{"formula": "trigonal As8Se3Si6", "sg": "#157", "xc": "r2SCAN+D4", "shear modulus [GPa]": 17, "Young's modulus [GPa]": 42}
{"formula": "rhombohedral FeRu3Si4", "sg": "#146", "xc": "r2SCAN", "shear modulus [GPa]": 121, "Young's modulus [GPa]": 306}